Computed values

Formula  Space group  Case  Theory  Average volume per atom [Å^3/atom]
HfZr₇  #71  -  r2SCAN  23.1
Ni3Si  Pm-3m  -2% biaxial strain in the (110) plane  MS2  10.0
SiGe  #187  (10-10)-plane biaxial strain: -0.75%  HSE06  21.1
Ag₂HgGeSe₃Te  #8  -  SG4  26.8
MnCo3  R-3m  -  PBEsol  10.0
KGaGeO₄  #82  -  PBEsol  15.9
ZrTi₂VC₄  #12  (001)-plane biaxial strain: -1.2%  LDA  10.0
Sr₂UMgO₆  #225  -  LDA+U  13.4